* interstitial H near the a-Al2O3/a-InGaZn4O7 interface, 1.7 Å into the amorphous InGaZn4O7 from interface 2, bonded to 1 O at charge +1, bonded to 2 Zn at charge -1: HSE06 (remark: one site in one model) total spin magnetisation in charge state 0 1 Bohr magnetons, IAO partial charge on H (charge state 0) -0.06 e, maximum on-site spin moment from Hirshfeld partitioning, on H, charge state 0 0.51 Bohr magnetons
* vacant sulfur site in free-standing monolayer MoS2 (2H polytype) with both in-plane lattice constants expanded by 4%: HSE06 (remark: the spin is unsure; may be a broken-symmetry spin state; such sites, shapes and spins missed their lab check) overall spin moment when the charge is -1 1 Bohr magnetons
* Ga-site Sn with added H close to the a-HfO2/a-InGaZnO4 interface, 2.9 Å into the amorphous InGaZnO4 from interface 1: HSE06 (remark: one site in one model) total spin magnetisation in charge state +2 0.00 Bohr magnetons
* C_i near the SiO2/4H-SiC interface, polar (0001) and (000-1) faces, 4.5 Å into the amorphous SiO2 from interface 2, the C face, (000-1), of 4H-SiC against SiO2, bonded to 1 O + 1 Si at charge +2, bonded to 1 O + 2 Si at charge -2: HSE06 (remark: one site in one model) total spin magnetisation in charge state -1 1 Bohr magnetons, nearest-neighbor distance of the C atom, to O, charge state -1 1.173 Å, IAO partial charge on C (charge state -1) -0.06 e, maximum on-site spin moment from Hirshfeld partitioning, on C, charge state -1 0.49 Bohr magnetons
* a Si dangling bond (backed by two Si and one O) with added F near the interface of HfO2 on Si(001), 0.5 Å into the Si from interface 1, the upper (001) face of Si against HfO2: HSE06 (remark: one site in one model) total spin magnetisation in charge state 0 0.00 Bohr magnetons, nearest-neighbor distance of the F atom, to Si, charge state 0 1.604 Å, IAO partial charge on F (charge state 0) -0.53 e
* one Ar atom on free-standing monolayer 1H-MoS2 with two neighbouring S vacancies in the upper face, in its physisorption well on the upper side: r2SCAN+rVV10 net spin moment 0.00 Bohr magnetons
* near-interfacial V_O defect with one N atom added, a-Al2O3 on a-InGaZnO4, 5.1 Å into the amorphous Al2O3 from interface 2: HSE06 (remark: one site in one model) total spin magnetisation in charge state +4 1 Bohr magnetons, nearest-neighbor distance of the N atom, to O, charge state +4 1.287 Å, IAO partial charge on N (charge state +4) 0.14 e, maximum on-site spin moment from Hirshfeld partitioning, on N, charge state +4 0.55 Bohr magnetons
* (Re_WV_Se) pair in suspended monolayer 2H-WSe2: HSE06 (remark: such sites, shapes and spins missed their lab check) overall spin moment when the charge is +1 0.0 Bohr magnetons, shortest Re–Se bond length, charge state +1 2.46 Å, net atomic charge of Re from Bader analysis, charge state +1 0.46 e, overall spin moment when the charge is 0 1 Bohr magnetons, shortest Re–Se bond length, charge state 0 2.48 Å, net atomic charge of Re from Bader analysis, charge state 0 0.52 e